{"formula": "Zn3Be3Se5Te", "sg": "#156", "xc": "PET-OMAD-S (machine-learned potential)", "lowest zone-centre optic mode frequency (negative when imaginary) [cm⁻¹]": 36.72}
{"formula": "RbZnP (rubidium zinc phosphide)", "sg": "#129", "xc": "PET-OMat-S (machine-learned potential)", "lowest zone-centre optic mode frequency (negative when imaginary) [cm⁻¹]": 73.24, "lattice thermal conductivity (κxx + κyy + κzz)/3 at 300 K [W m-1 K-1]": 2.298, "lattice contribution to the thermal conductivity normal to the c axis at 300 K [W m-1 K-1]": 2.979, "phonon thermal conductivity along the c-axis at 300 K [W m-1 K-1]": 0.935, "Tr(κL)/3 at 300 K with zero isotopic mass variance [W m-1 K-1]": 2.316}
{"formula": "BaHfP2O8", "sg": "#12", "case": "+0.75% [001] uniaxial strain", "xc": "DFT (PBEsol)", "lowest zone-centre optic mode frequency (negative when imaginary) [cm⁻¹]": 25.57, "relative permittivity εr (electronic contribution, averaged over directions)": 3.030, "n∞ (orientational average)": 1.741}
{"formula": "K3Ta2BiO9 (potassium tantalum bismuth oxide)", "sg": "#164", "case": "(0001) in-plane biaxial strain of +1.5%", "xc": "r2SCAN meta-GGA", "lowest zone-centre optic mode frequency (negative when imaginary) [cm⁻¹]": 122.6}
{"formula": "orthorhombic copper germanate", "sg": "#51", "xc": "r²SCAN+D3(BJ)", "remark": "not the ground state; doubtful", "lowest zone-centre optic mode frequency (negative when imaginary) [cm⁻¹]": 54.94}
{"formula": "YCrF6 (yttrium chromium fluoride)", "sg": "#148", "case": "(0001) in-plane biaxial strain of -1.5%", "xc": "HSE06 hybrid DFT", "lowest zone-centre optic mode frequency (negative when imaginary) [cm⁻¹]": 41.69}
{"formula": "intermetallic BaMgPt2Al", "sg": "#119", "xc": "DFT (PBEsol)", "lowest zone-centre optic mode frequency (negative when imaginary) [cm⁻¹]": 84.43, "phonon-limited in-plane resistivity ρab at 300 K [μΩ cm]": 14.96, "ρph(300 K) along c [μΩ cm]": 16.95, "electron-phonon interaction constant lambda": 0.307, "mean free path of electrons at 300 K [nm]": 9.986}
{"formula": "Ga3Al2N2As3", "sg": "R3m", "xc": "DFT (PBEsol)", "lowest zone-centre optic mode frequency (negative when imaginary) [cm⁻¹]": 43.87}